Computed values

an extra C atom in amorphous Ta36Si14N50, in one cell, at the highest saddle of the easiest endless path, with nearby atoms N 1.42, Si 1.83, Ta 2.10, Ta 2.11, Ta 2.26 Å away by r²SCAN (remark: a learned potential made the glass; no mode is imaginary here, as the unstable one also moves the host) -> vibrational frequency ν$_{min}$ of C (lowest of 3 modes, fixed host) 519 cm^-1, median of the three carbon vibration frequencies in the frozen-host approximation 613 cm^-1, vibrational frequency ν$_{max}$ of C (highest of 3 modes, fixed host) 919 cm^-1